First-principles data

When bcc-Mo(001)/F/bcc-Mo(001) with an interfacial F areal density of 6.7 nm⁻² (bottom-up layer sequence, 0° between close-packed rows) is calculated with DFT (r2SCAN) (remark: an idealized interface; a lower electronic state may exist), the fluorine net Bader charge per unit area is -5.1 e/nm².